DFT results

Formula, Symmetry, Theory, Remark, ΔEf [eV/atom]
trigonal platinum diselenide, P-3m1, DFT-PBE, it relaxed far from the starting structure, -0.40